Computed values

KSb2 (C2/m, No. 12), start: r²SCAN by GW (G0W0 from r2SCAN) -> calculated band gap 0.78 eV
KTlSe2 (I-4m2) by HSE06 -> calculated band gap 1.02 eV
Na6Ni5Mn6O21(O2) (P1, No. 1) by r2SCAN+U -> calculated band gap 0.58 eV
KBaSb (P63/mmc, No. 194), start: r²SCAN by GW (G0W0 from r2SCAN) -> calculated band gap 1.17 eV